formula & system & functional & remark & site-to-site standard deviation of the initial-state indium 1s core-level shift [eV] & minimum initial-state In 1s binding energy shift relative to the mean [eV] & largest upward shift of the In 1s core-level binding energy from its site-averaged value (initial-state model) [eV] \\
\hline
amorphous In-Zn oxide (In:Zn = 2:1) & 48 In atoms, defect-free, quenched sample 4 & r2SCAN meta-GGA & not checked against measurements; a learned potential made the glass & 0.22 & -0.70 & 0.42 \\